Relaxed structures from a DFT study of Zr at the coincidence interface of Al(111) with Ti-terminated TiN(111)

They can include metastable forms and reference structures, such as a clean host or a free molecule. Learned potentials proposed many of the starting structures, and made any amorphous part.

A slab (Al76N36Ti48Zr, net moment 7.2 μB), relaxed in r2SCAN with the first 37 atoms held:
161
Lattice="9.8873 2.4465 0 -7.0623 7.3394 0 0 0 34.39" pbc="T T F"
N 0.51 1.651 12.613
N 8.289 2.085 12.632
N -2.309 2.472 12.582
N 5.453 2.889 12.619
N 2.589 3.69 12.619
N -0.232 4.516 12.582
N -3.04 5.293 12.582
N 4.727 5.708 12.613
N -5.85 6.095 12.632
N 1.868 6.548 12.632
N -0.93 7.368 12.613
N -3.735 8.148 12.619
Ti 4.965 1.277 13.782
Ti 2.176 2.038 13.782
Ti -0.648 2.907 13.762
Ti 7.121 3.331 13.797
Ti -3.494 3.637 13.762
Ti 4.229 4.073 13.782
Ti 1.372 4.914 13.797
Ti -1.438 5.737 13.762
Ti -4.186 6.482 13.797
Ti 3.514 6.868 13.76
Ti -6.95 7.361 13.76
Ti 0.68 7.838 13.76
Al 3.79 2.463 16.039
Al 6.525 2.105 16.068
Al -1.913 2.465 16.087
Al 0.879 2.618 16.066
Al -0.423 4.862 16.087
Al 5.38 4.905 16.066
Al -3.244 4.954 16.087
Al 2.732 5.011 16.068
Al -1.952 7.204 16.066
Al -4.95 7.612 16.068
Al 9.144 2.447 16.217
Al 1.126 7.108 16.217
Al 3.923 7.62 16.217
Ti 0.024 0.018 6.502
Ti 4.966 1.243 6.5
Ti 2.143 2.056 6.5
Ti -0.683 2.872 6.501
Ti 7.084 3.28 6.501
Ti -3.509 3.687 6.501
Ti 4.259 4.094 6.5
Ti 1.436 4.91 6.502
Ti -1.39 5.728 6.501
Ti -4.214 6.543 6.502
Ti 3.554 6.949 6.502
Ti 0.728 7.766 6.502
N 1.673 0.423 7.646
N -1.152 1.24 7.643
N 6.615 1.651 7.645
N 3.79 2.464 7.647
N 0.965 3.279 7.645
N -1.86 4.095 7.642
N 5.908 4.502 7.644
N -4.687 4.908 7.643
N 3.081 5.317 7.646
N 0.258 6.135 7.643
N -2.567 6.949 7.644
N 2.377 8.172 7.644
Ti 3.319 0.832 8.865
Ti 0.497 1.647 8.862
Ti 8.265 2.056 8.863
Ti -2.329 2.462 8.86
Ti 5.438 2.871 8.865
Ti 2.612 3.687 8.865
Ti -0.212 4.505 8.861
Ti -3.04 5.317 8.86
Ti 4.729 5.723 8.862
Ti -5.863 6.13 8.863
Ti 1.904 6.543 8.864
Ti -0.92 7.359 8.862
N 0.029 0.014 10.134
N 4.968 1.244 10.135
N 2.145 2.052 10.135
N -0.679 2.871 10.125
N 7.089 3.282 10.131
N -3.511 3.683 10.125
N 4.256 4.093 10.135
N 1.431 4.912 10.131
N -1.392 5.729 10.125
N -4.214 6.536 10.131
N 3.549 6.945 10.134
N 0.729 7.77 10.134
Ti -1.146 1.236 11.402
Ti 6.62 1.66 11.4
Ti 3.79 2.463 11.402
Ti 0.969 3.274 11.398
Ti -1.86 4.094 11.385
Ti 5.903 4.5 11.397
Ti -4.693 4.904 11.402
Ti 3.07 5.315 11.4
Ti 0.258 6.141 11.402
Ti -2.565 6.953 11.398
Ti -5.383 7.752 11.4
Ti 2.377 8.172 11.406
Al 5.185 1.634 18.413
Al -0.471 1.654 18.43
Al 2.365 1.67 18.417
Al -1.866 4.099 18.435
Al 0.981 4.104 18.403
Al 3.808 4.104 18.415
Al 6.601 4.079 18.41
Al -0.447 6.531 18.425
Al -3.294 6.556 18.412
Al 5.205 6.565 18.429
Al 2.418 6.541 18.483
Al -6.115 6.589 18.485
Al 0.935 8.959 18.484
Al 0.954 0.849 20.745
Al -0.462 3.297 20.739
Al 2.363 3.29 20.716
Al 5.182 3.293 20.709
Al 8.005 3.299 20.737
Al -4.689 5.737 20.739
Al -1.877 5.737 20.74
Al 0.947 5.727 20.736
Al 3.776 5.737 20.742
Al 6.6 5.738 20.731
Al -3.281 8.19 20.718
Al -0.468 8.181 20.739
Al 2.364 8.181 20.766
Al 0.956 2.483 23.033
Al 3.761 2.494 23.026
Al 6.589 2.516 23.037
Al 2.323 4.928 23.048
Al 5.145 4.927 23.005
Al -4.683 7.369 23.044
Al -1.873 7.401 23.039
Al -1.88 2.496 23.066
Al 9.432 2.493 23.055
Al -3.289 4.928 23.076
Al -0.491 4.936 23.096
Al 0.928 7.394 23.068
Al 3.755 7.369 23.058
Al -0.413 1.673 25.343
Al 2.365 1.692 25.332
Al 5.178 1.689 25.349
Al 3.743 4.12 25.334
Al 6.535 4.093 25.306
Al 5.12 6.538 25.321
Al -3.298 6.616 25.347
Al 0.951 4.143 25.377
Al -6.115 6.572 25.354
Al -0.474 6.597 25.398
Al 2.35 6.593 25.379
Al 0.943 9.034 25.358
Zr -1.936 4.097 25.533
Al 5.208 3.344 27.648
Al 7.987 3.52 27.594
Al -4.589 5.695 27.615
Al 0.973 0.861 27.689
Al 2.404 3.318 27.676
Al 3.831 5.797 27.669
Al -3.292 8.25 27.671
Al -0.432 8.261 27.685
Al 2.355 8.306 27.701
Al -0.297 3.363 27.779
Al 1.054 5.824 27.758
Al -1.792 5.903 27.781

A slab (Al76N36Ti48Zr, net moment 7.2 μB), relaxed in r2SCAN with the first 37 atoms held:
161
Lattice="9.8873 2.4465 0 -7.0623 7.3394 0 0 0 34.39" pbc="T T F"
N 0.51 1.651 12.613
N 8.289 2.085 12.632
N -2.309 2.472 12.582
N 5.453 2.889 12.619
N 2.589 3.69 12.619
N -0.232 4.516 12.582
N -3.04 5.293 12.582
N 4.727 5.708 12.613
N -5.85 6.095 12.632
N 1.868 6.548 12.632
N -0.93 7.368 12.613
N -3.735 8.148 12.619
Ti 4.965 1.277 13.782
Ti 2.176 2.038 13.782
Ti -0.648 2.907 13.762
Ti 7.121 3.331 13.797
Ti -3.494 3.637 13.762
Ti 4.229 4.073 13.782
Ti 1.372 4.914 13.797
Ti -1.438 5.737 13.762
Ti -4.186 6.482 13.797
Ti 3.514 6.868 13.76
Ti -6.95 7.361 13.76
Ti 0.68 7.838 13.76
Al 3.79 2.463 16.039
Al 6.525 2.105 16.068
Al -1.913 2.465 16.087
Al 0.879 2.618 16.066
Al -0.423 4.862 16.087
Al 5.38 4.905 16.066
Al -3.244 4.954 16.087
Al 2.732 5.011 16.068
Al -1.952 7.204 16.066
Al -4.95 7.612 16.068
Al 9.144 2.447 16.217
Al 1.126 7.108 16.217
Al 3.923 7.62 16.217
Ti 0.024 0.018 6.502
Ti 4.966 1.243 6.499
Ti 2.143 2.056 6.5
Ti -0.682 2.872 6.501
Ti 7.084 3.28 6.501
Ti -3.509 3.687 6.501
Ti 4.259 4.095 6.5
Ti 1.436 4.91 6.501
Ti -1.39 5.728 6.5
Ti -4.214 6.543 6.501
Ti 3.554 6.949 6.502
Ti 0.728 7.766 6.502
N 1.673 0.423 7.645
N -1.152 1.24 7.643
N 6.616 1.651 7.645
N 3.79 2.464 7.646
N 0.965 3.279 7.644
N -1.86 4.095 7.641
N 5.908 4.502 7.644
N -4.687 4.908 7.643
N 3.081 5.317 7.645
N 0.258 6.135 7.643
N -2.567 6.949 7.644
N 2.377 8.172 7.644
Ti 3.319 0.832 8.864
Ti 0.497 1.647 8.862
Ti 8.265 2.057 8.863
Ti -2.329 2.462 8.86
Ti 5.438 2.871 8.864
Ti 2.612 3.687 8.865
Ti -0.212 4.505 8.86
Ti -3.04 5.317 8.86
Ti 4.729 5.723 8.862
Ti -5.863 6.13 8.863
Ti 1.904 6.543 8.863
Ti -0.919 7.359 8.862
N 0.029 0.014 10.134
N 4.968 1.244 10.135
N 2.145 2.052 10.135
N -0.679 2.871 10.124
N 7.089 3.282 10.13
N -3.51 3.683 10.124
N 4.256 4.093 10.135
N 1.431 4.912 10.13
N -1.391 5.729 10.124
N -4.214 6.536 10.131
N 3.549 6.945 10.134
N 0.729 7.77 10.134
Ti -1.145 1.236 11.402
Ti 6.62 1.66 11.4
Ti 3.791 2.463 11.401
Ti 0.968 3.274 11.398
Ti -1.861 4.094 11.385
Ti 5.904 4.5 11.397
Ti -4.692 4.904 11.402
Ti 3.07 5.315 11.4
Ti 0.258 6.141 11.402
Ti -2.565 6.952 11.397
Ti -5.384 7.753 11.4
Ti 2.377 8.171 11.407
Al 5.175 1.637 18.421
Al -0.47 1.654 18.427
Al 2.365 1.674 18.421
Al -1.859 4.105 18.415
Al 0.994 4.096 18.404
Al 3.807 4.093 18.422
Al 6.598 4.077 18.412
Al -0.45 6.533 18.424
Al -3.294 6.566 18.41
Al 5.206 6.571 18.432
Al 2.423 6.538 18.484
Al -6.116 6.595 18.48
Al 0.925 8.958 18.485
Al -0.458 3.294 20.723
Al 2.375 3.288 20.736
Al 5.188 3.288 20.738
Al 7.998 3.295 20.74
Al -1.883 5.739 20.717
Al 0.95 5.728 20.734
Al 6.609 5.737 20.707
Al -4.689 5.752 20.732
Al -3.292 8.193 20.75
Al 0.951 0.862 20.755
Al 3.796 5.732 20.75
Al -0.488 8.176 20.755
Al 2.366 8.188 20.757
Al 9.398 2.492 23.038
Al -0.472 4.914 23.049
Al 2.363 4.934 23.033
Al -3.289 4.955 23.038
Al 5.187 4.953 23.044
Al 0.928 7.376 23.026
Al 3.77 7.391 23.03
Al -1.886 2.49 23.054
Al 0.945 2.482 23.053
Al 3.768 2.498 23.071
Al 6.573 2.51 23.075
Al -4.713 7.389 23.064
Al -1.887 7.385 23.064
Al 0.951 4.103 25.335
Al 3.776 4.141 25.349
Al -0.461 6.55 25.342
Al -6.149 6.573 25.327
Al 2.356 6.571 25.302
Al 5.195 6.591 25.343
Al 0.898 9.009 25.331
Al -0.487 1.674 25.359
Al 2.343 1.668 25.375
Al 5.164 1.681 25.383
Al -1.899 4.125 25.378
Al 6.581 4.17 25.407
Al -3.296 6.573 25.369
Al -0.521 3.371 27.643
Al 1.02 5.75 27.624
Al 3.792 5.79 27.616
Al 2.271 8.231 27.622
Al 0.88 0.845 27.697
Al 2.332 3.333 27.697
Al 5.185 3.358 27.705
Al 8.005 3.373 27.662
Al -4.795 5.738 27.658
Al -1.827 5.738 27.691
Al -0.455 8.174 27.711
Zr -3.316 8.175 27.752

A slab (Al77N36Ti48, net moment 7.2 μB), relaxed in r2SCAN with the first 37 atoms held:
161
Lattice="9.8873 2.4465 0 -7.0623 7.3394 0 0 0 34.39" pbc="T T F"
N 0.51 1.651 12.613
N 8.289 2.085 12.632
N -2.309 2.472 12.582
N 5.453 2.889 12.619
N 2.589 3.69 12.619
N -0.232 4.516 12.582
N -3.04 5.293 12.582
N 4.727 5.708 12.613
N -5.85 6.095 12.632
N 1.868 6.548 12.632
N -0.93 7.368 12.613
N -3.735 8.148 12.619
Ti 4.965 1.277 13.782
Ti 2.176 2.038 13.782
Ti -0.648 2.907 13.762
Ti 7.121 3.331 13.797
Ti -3.494 3.637 13.762
Ti 4.229 4.073 13.782
Ti 1.372 4.914 13.797
Ti -1.438 5.737 13.762
Ti -4.186 6.482 13.797
Ti 3.514 6.868 13.76
Ti -6.95 7.361 13.76
Ti 0.68 7.838 13.76
Al 3.79 2.463 16.039
Al 6.525 2.105 16.068
Al -1.913 2.465 16.087
Al 0.879 2.618 16.066
Al -0.423 4.862 16.087
Al 5.38 4.905 16.066
Al -3.244 4.954 16.087
Al 2.732 5.011 16.068
Al -1.952 7.204 16.066
Al -4.95 7.612 16.068
Al 9.144 2.447 16.217
Al 1.126 7.108 16.217
Al 3.923 7.62 16.217
Ti 0.024 0.018 6.502
Ti 4.966 1.243 6.5
Ti 2.143 2.056 6.501
Ti -0.682 2.871 6.501
Ti 7.084 3.28 6.502
Ti -3.509 3.687 6.502
Ti 4.259 4.094 6.5
Ti 1.436 4.909 6.502
Ti -1.39 5.728 6.501
Ti -4.214 6.543 6.502
Ti 3.554 6.948 6.503
Ti 0.728 7.766 6.503
N 1.673 0.423 7.646
N -1.152 1.24 7.643
N 6.616 1.65 7.646
N 3.79 2.463 7.647
N 0.966 3.279 7.645
N -1.86 4.095 7.642
N 5.908 4.502 7.645
N -4.687 4.908 7.644
N 3.081 5.317 7.646
N 0.258 6.135 7.643
N -2.567 6.949 7.645
N 2.377 8.172 7.644
Ti 3.319 0.832 8.865
Ti 0.497 1.647 8.863
Ti 8.265 2.057 8.864
Ti -2.329 2.462 8.861
Ti 5.438 2.871 8.865
Ti 2.612 3.687 8.865
Ti -0.212 4.505 8.861
Ti -3.04 5.317 8.861
Ti 4.729 5.723 8.862
Ti -5.863 6.13 8.864
Ti 1.904 6.543 8.864
Ti -0.919 7.359 8.863
N 0.029 0.014 10.134
N 4.968 1.244 10.135
N 2.145 2.052 10.135
N -0.679 2.871 10.125
N 7.09 3.282 10.131
N -3.511 3.683 10.125
N 4.256 4.093 10.135
N 1.431 4.912 10.131
N -1.391 5.729 10.125
N -4.214 6.536 10.131
N 3.549 6.945 10.134
N 0.729 7.77 10.134
Ti -1.146 1.236 11.402
Ti 6.62 1.66 11.4
Ti 3.79 2.462 11.402
Ti 0.968 3.274 11.398
Ti -1.86 4.094 11.385
Ti 5.904 4.5 11.397
Ti -4.692 4.904 11.402
Ti 3.07 5.315 11.4
Ti 0.258 6.141 11.402
Ti -2.565 6.952 11.397
Ti -5.383 7.753 11.4
Ti 2.377 8.171 11.407
Al 5.18 1.634 18.418
Al -0.468 1.652 18.432
Al 2.37 1.672 18.417
Al -1.863 4.096 18.419
Al 0.99 4.1 18.404
Al 3.807 4.092 18.421
Al 6.6 4.073 18.415
Al -0.443 6.529 18.425
Al -3.291 6.558 18.406
Al 5.207 6.558 18.43
Al 2.425 6.536 18.485
Al -6.113 6.589 18.484
Al 0.934 8.955 18.486
Al 0.951 0.855 20.749
Al -0.457 3.295 20.718
Al 2.368 3.292 20.734
Al 5.19 3.282 20.732
Al 8.006 3.288 20.736
Al -4.688 5.735 20.731
Al -1.878 5.732 20.713
Al 0.952 5.726 20.735
Al 6.607 5.727 20.707
Al -3.291 8.186 20.731
Al 3.794 5.727 20.755
Al -0.478 8.171 20.75
Al 2.371 8.176 20.762
Al -1.884 2.483 23.036
Al 0.935 2.485 23.043
Al 3.761 2.49 23.05
Al 9.419 2.484 23.042
Al -3.289 4.93 23.039
Al 2.351 4.928 23.049
Al 5.177 4.931 23.043
Al -4.702 7.376 23.048
Al -1.885 7.377 23.047
Al 0.942 7.376 23.041
Al 6.586 2.502 23.058
Al -0.48 4.921 23.05
Al 3.782 7.371 23.053
Al -0.477 1.677 25.346
Al 2.344 1.678 25.331
Al 5.175 1.683 25.339
Al 0.922 4.123 25.34
Al 3.76 4.121 25.342
Al -6.121 6.563 25.341
Al -3.301 6.57 25.345
Al -0.48 6.56 25.343
Al 2.358 6.573 25.344
Al 0.926 9.016 25.341
Al -1.909 4.112 25.367
Al 6.591 4.15 25.369
Al 5.202 6.554 25.371
Al 3.783 5.756 27.649
Al 0.938 0.85 27.66
Al -0.495 3.31 27.651
Al 2.319 3.296 27.651
Al 5.172 3.317 27.656
Al 7.975 3.325 27.652
Al -1.899 5.738 27.655
Al -4.724 5.754 27.654
Al 0.984 5.763 27.66
Al -3.309 8.219 27.659
Al -0.504 8.157 27.664
Al 2.308 8.242 27.664

A slab (Al76N36Ti48Zr, net moment 7.3 μB), relaxed in r2SCAN with the first 37 atoms held:
161
Lattice="9.8873 2.4465 0 -7.0623 7.3394 0 0 0 34.39" pbc="T T F"
N 0.51 1.651 12.613
N 8.289 2.085 12.632
N -2.309 2.472 12.582
N 5.453 2.889 12.619
N 2.589 3.69 12.619
N -0.232 4.516 12.582
N -3.04 5.293 12.582
N 4.727 5.708 12.613
N -5.85 6.095 12.632
N 1.868 6.548 12.632
N -0.93 7.368 12.613
N -3.735 8.148 12.619
Ti 4.965 1.277 13.782
Ti 2.176 2.038 13.782
Ti -0.648 2.907 13.762
Ti 7.121 3.331 13.797
Ti -3.494 3.637 13.762
Ti 4.229 4.073 13.782
Ti 1.372 4.914 13.797
Ti -1.438 5.737 13.762
Ti -4.186 6.482 13.797
Ti 3.514 6.868 13.76
Ti -6.95 7.361 13.76
Ti 0.68 7.838 13.76
Al 3.79 2.463 16.039
Al 6.525 2.105 16.068
Al -1.913 2.465 16.087
Al 0.879 2.618 16.066
Al -0.423 4.862 16.087
Al 5.38 4.905 16.066
Al -3.244 4.954 16.087
Al 2.732 5.011 16.068
Al -1.952 7.204 16.066
Al -4.95 7.612 16.068
Al 9.144 2.447 16.217
Al 1.126 7.108 16.217
Al 3.923 7.62 16.217
Ti 0.024 0.018 6.502
Ti 4.966 1.243 6.5
Ti 2.143 2.056 6.5
Ti -0.682 2.872 6.501
Ti 7.084 3.28 6.501
Ti -3.509 3.687 6.501
Ti 4.259 4.094 6.5
Ti 1.436 4.91 6.501
Ti -1.39 5.728 6.501
Ti -4.214 6.543 6.501
Ti 3.553 6.948 6.502
Ti 0.728 7.766 6.502
N 1.673 0.423 7.645
N -1.152 1.24 7.643
N 6.616 1.651 7.645
N 3.79 2.464 7.647
N 0.965 3.279 7.644
N -1.86 4.094 7.641
N 5.908 4.502 7.644
N -4.687 4.908 7.643
N 3.081 5.317 7.645
N 0.258 6.135 7.643
N -2.567 6.949 7.644
N 2.377 8.172 7.644
Ti 3.319 0.832 8.865
Ti 0.497 1.647 8.862
Ti 8.266 2.056 8.863
Ti -2.329 2.462 8.861
Ti 5.438 2.871 8.864
Ti 2.612 3.687 8.865
Ti -0.212 4.505 8.86
Ti -3.04 5.316 8.86
Ti 4.729 5.723 8.862
Ti -5.863 6.13 8.864
Ti 1.904 6.543 8.863
Ti -0.92 7.359 8.862
N 0.029 0.014 10.134
N 4.968 1.244 10.135
N 2.145 2.052 10.135
N -0.679 2.871 10.124
N 7.09 3.282 10.13
N -3.511 3.683 10.124
N 4.256 4.093 10.135
N 1.431 4.912 10.13
N -1.391 5.729 10.125
N -4.214 6.536 10.131
N 3.549 6.945 10.134
N 0.729 7.77 10.134
Ti -1.145 1.236 11.403
Ti 6.62 1.66 11.4
Ti 3.79 2.462 11.402
Ti 0.968 3.274 11.398
Ti -1.861 4.093 11.385
Ti 5.904 4.5 11.397
Ti -4.692 4.904 11.402
Ti 3.07 5.315 11.4
Ti 0.259 6.141 11.402
Ti -2.565 6.952 11.397
Ti -5.383 7.753 11.4
Ti 2.377 8.171 11.407
Al -0.479 1.639 18.428
Al 5.176 1.632 18.423
Al 2.363 1.667 18.416
Al -1.87 4.092 18.41
Al 0.982 4.098 18.401
Al 3.808 4.086 18.425
Al 6.592 4.064 18.408
Al -0.448 6.524 18.429
Al -3.298 6.561 18.406
Al 5.2 6.552 18.427
Al 2.419 6.528 18.478
Al -6.121 6.579 18.485
Al 0.926 8.944 18.48
Al -0.461 3.279 20.694
Al 2.361 3.278 20.73
Al 5.187 3.272 20.743
Al 7.998 3.276 20.717
Al -4.688 5.737 20.729
Al -1.882 5.727 20.707
Al 0.948 5.724 20.735
Al 6.598 5.728 20.707
Al -3.298 8.179 20.738
Al 0.944 0.841 20.756
Al 3.787 5.715 20.751
Al -0.47 8.165 20.757
Al 2.356 8.167 20.761
Al -1.888 2.461 23.036
Al 0.923 2.474 23.044
Al -0.477 4.907 23.007
Al 2.359 4.922 23.039
Al -1.893 7.356 23.012
Al 3.741 2.484 23.052
Al 6.587 2.466 23.065
Al 9.407 2.461 23.055
Al -3.273 4.937 23.061
Al 5.186 4.94 23.057
Al -4.685 7.382 23.08
Al 0.948 7.366 23.057
Al 3.79 7.372 23.056
Al 5.104 1.747 25.288
Al -1.882 4.047 25.341
Al 0.889 4.088 25.319
Al 3.779 4.15 25.34
Al 6.564 4.096 25.349
Al -0.416 6.452 25.297
Al 2.462 6.52 25.34
Al -6.104 6.557 25.331
Al -0.596 1.528 25.355
Al 2.212 1.735 25.375
Al 5.292 6.641 25.402
Al -3.226 6.686 25.434
Al 0.833 8.833 25.441
Zr -1.293 7.73 27.62
Al 5.054 3.264 27.671
Al 2.256 3.995 27.664
Al -0.558 4.858 27.673
Al 7.061 5.377 27.707
Al 0.285 2.039 27.802
Al 7.908 2.68 27.834
Al 4.15 6.048 27.766
Al 1.508 7.03 27.804
Al 2.952 1.083 27.88
Al -3.497 5.594 27.889
Al 3.613 8.959 27.997

A slab (Al77N36Ti48, net moment 7.3 μB), relaxed in r2SCAN with the first 37 atoms held:
161
Lattice="9.8873 2.4465 0 -7.0623 7.3394 0 0 0 34.39" pbc="T T F"
N 0.51 1.651 12.613
N 8.289 2.085 12.632
N -2.309 2.472 12.582
N 5.453 2.889 12.619
N 2.589 3.69 12.619
N -0.232 4.516 12.582
N -3.04 5.293 12.582
N 4.727 5.708 12.613
N -5.85 6.095 12.632
N 1.868 6.548 12.632
N -0.93 7.368 12.613
N -3.735 8.148 12.619
Ti 4.965 1.277 13.782
Ti 2.176 2.038 13.782
Ti -0.648 2.907 13.762
Ti 7.121 3.331 13.797
Ti -3.494 3.637 13.762
Ti 4.229 4.073 13.782
Ti 1.372 4.914 13.797
Ti -1.438 5.737 13.762
Ti -4.186 6.482 13.797
Ti 3.514 6.868 13.76
Ti -6.95 7.361 13.76
Ti 0.68 7.838 13.76
Al 3.79 2.463 16.039
Al 6.525 2.105 16.068
Al -1.913 2.465 16.087
Al 0.879 2.618 16.066
Al -0.423 4.862 16.087
Al 5.38 4.905 16.066
Al -3.244 4.954 16.087
Al 2.732 5.011 16.068
Al -1.952 7.204 16.066
Al -4.95 7.612 16.068
Al 9.144 2.447 16.217
Al 1.126 7.108 16.217
Al 3.923 7.62 16.217
Ti 0.024 0.018 6.502
Ti 4.966 1.243 6.5
Ti 2.143 2.056 6.5
Ti -0.682 2.872 6.501
Ti 7.084 3.28 6.501
Ti -3.509 3.687 6.501
Ti 4.259 4.094 6.5
Ti 1.436 4.91 6.501
Ti -1.39 5.728 6.501
Ti -4.214 6.543 6.501
Ti 3.553 6.948 6.502
Ti 0.728 7.766 6.502
N 1.673 0.423 7.645
N -1.152 1.24 7.643
N 6.616 1.65 7.645
N 3.789 2.463 7.647
N 0.965 3.279 7.644
N -1.86 4.094 7.641
N 5.908 4.502 7.644
N -4.687 4.908 7.643
N 3.081 5.317 7.645
N 0.258 6.135 7.643
N -2.567 6.949 7.644
N 2.377 8.172 7.644
Ti 3.319 0.832 8.865
Ti 0.497 1.647 8.862
Ti 8.265 2.056 8.863
Ti -2.329 2.462 8.86
Ti 5.438 2.871 8.864
Ti 2.612 3.687 8.865
Ti -0.212 4.505 8.86
Ti -3.04 5.316 8.86
Ti 4.729 5.723 8.862
Ti -5.863 6.13 8.863
Ti 1.904 6.543 8.863
Ti -0.92 7.359 8.862
N 0.029 0.014 10.134
N 4.968 1.244 10.135
N 2.145 2.052 10.135
N -0.679 2.871 10.124
N 7.09 3.282 10.13
N -3.511 3.683 10.124
N 4.256 4.093 10.135
N 1.431 4.912 10.131
N -1.391 5.729 10.124
N -4.214 6.536 10.131
N 3.549 6.945 10.134
N 0.729 7.77 10.134
Ti -1.146 1.236 11.402
Ti 6.62 1.66 11.4
Ti 3.79 2.462 11.402
Ti 0.968 3.274 11.397
Ti -1.86 4.093 11.385
Ti 5.904 4.5 11.397
Ti -4.692 4.904 11.402
Ti 3.07 5.315 11.4
Ti 0.258 6.141 11.402
Ti -2.565 6.952 11.397
Ti -5.383 7.752 11.4
Ti 2.377 8.171 11.407
Al -0.469 1.645 18.427
Al 5.184 1.64 18.417
Al 2.373 1.674 18.417
Al -1.868 4.095 18.415
Al 0.988 4.101 18.405
Al 3.809 4.096 18.422
Al 6.598 4.073 18.408
Al -0.445 6.529 18.421
Al -3.293 6.563 18.401
Al 5.207 6.558 18.429
Al 2.426 6.534 18.483
Al -6.114 6.586 18.481
Al 0.934 8.951 18.48
Al 0.954 0.855 20.738
Al -0.459 3.293 20.704
Al 2.373 3.293 20.729
Al 5.192 3.287 20.733
Al 8.007 3.286 20.723
Al -4.686 5.737 20.727
Al -1.876 5.739 20.704
Al 0.953 5.728 20.725
Al 6.603 5.729 20.712
Al -3.284 8.189 20.728
Al -0.47 8.172 20.742
Al 3.796 5.723 20.753
Al 2.371 8.17 20.752
Al -1.89 2.478 23.042
Al 0.933 2.498 23.029
Al 3.763 2.498 23.046
Al 6.594 2.478 23.048
Al 9.425 2.477 23.035
Al -3.288 4.933 23.044
Al -0.477 4.935 23.019
Al 2.349 4.935 23.044
Al -4.694 7.386 23.039
Al -1.883 7.381 23.032
Al 0.945 7.371 23.028
Al 3.782 7.374 23.049
Al 5.185 4.929 23.066
Al -0.504 1.627 25.318
Al 5.173 1.693 25.337
Al 2.314 1.751 25.317
Al -1.911 4.104 25.337
Al 0.864 4.131 25.332
Al -6.048 6.578 25.329
Al 2.376 6.562 25.328
Al 0.986 8.951 25.347
Al 6.585 4.07 25.378
Al 3.739 4.156 25.364
Al -3.275 6.629 25.369
Al -0.479 6.563 25.351
Al 5.224 6.57 25.376
Al 7.581 2.743 27.748
Al 4.871 3.202 27.69
Al 2.104 3.785 27.699
Al -0.696 4.876 27.669
Al 6.84 5.499 27.705
Al -4.091 5.595 27.743
Al 3.799 6.003 27.686
Al 1.05 7.149 27.671
Al -1.759 7.586 27.679
Al 2.593 1.005 27.855
Al -0.133 2.099 27.911
Al 3.125 9.011 27.9
